Computed values

crystal, system, method, remark, quadrupole coupling C_Q of ¹⁷O [MHz], field-gradient asymmetry η
amorphous InGaZnO4 of low density (4.75 g/cm³), "O atom (bonded to 2 In, 1 Ga and 1 Zn; 2.71 Å from the defect) at an O vacancy holding one H (charge -1; as H on metal; the missing O was bonded to 2 In, 1 Ga and 1 Zn; nearest metals Ga at 1.7 Å, Zn at 2.6 Å, In at 2.6 Å, In at 3.0 Å and Zn at 3.4 Å)", r²SCAN, "such values missed their lab check; a learned potential made the glass; it may ionize in a larger cell; metals trap two of the electrons, and in HSE06 such forms are almost never as stable as charge +1; includes a lasting rearrangement of the glass; the sign means little, as η is near 1", -2.60, 0.92